Computed values

crystal, space group, method, result
RbAs4O6I, P6/mmm, r2SCAN+rVV10, oxygen 2p occupation number per atom 4.8; occupied O 2p band centre relative to the VBM -4.29 eV; iodine 5p occupation number per atom 5.5; occupied I 5p band centre relative to the VBM -1.46 eV
GeOSe, "C2, no. 5", r2SCAN+rVV10, germanium 4s occupation number per atom 0.9; occupied Ge 4s band centre relative to the VBM -8.73 eV; germanium 4p occupation number per atom 1.3; occupied Ge 4p band centre relative to the VBM -4.45 eV; oxygen 2p occupation number per atom 5.0; occupied O 2p band centre relative to the VBM -4.11 eV